Calculated properties

Ta3Mo5 (Fmmm, orthorhombic) was studied in DFT-PBEsol, where its volume equals 16.1 Å³/atom.

KZn4P2As (P4/mmm, tetragonal) was studied in DFT (r2SCAN), where its volume equals 20.7 Å³/atom.

YMgB4 (P6/mmm, hexagonal) ((1,1) superlattice) was studied in DFT (r2SCAN), where its volume equals 10.9 Å³/atom.

Within r2SCAN+SOC, Zr3TiBi2P2 (P3m1, trigonal) is found to have a volume of 21.2 Å³/atom.

Within hybrid DFT (HSE06), AuMgBi (P3m1, trigonal) is found to have a volume of 24.0 Å³/atom.

Within WC, Ga3PAs2 (I-4m2, tetragonal) (-1.2% equibiaxial strain in (001)) is found to have a volume of 21.9 Å³/atom.

Within AM05, LiZn2AlO4 (I-42m, tetragonal) is found to have a volume of 11.0 Å³/atom.

Within DFT (r2SCAN), BaCdF4 (Cmc2_1, orthorhombic) is found to have a volume of 17.1 Å³/atom.

BaCa8As6 (R-3, rhombohedral) was studied in DFT (r2SCAN), where its volume equals 30.2 Å³/atom.

Within SOGGA, Ti2Pt3 (C2/m, monoclinic) is found to have a volume of 14.9 Å³/atom.

Within DFT (r2SCAN), SrIrGe3 (I4mm) is found to have a volume of 20.3 Å³/atom.

Within PET-OMat-S (machine-learned potential), cubic perovskite SrFeO3 (Pm-3m) is found to have a volume of 11.9 Å³/atom.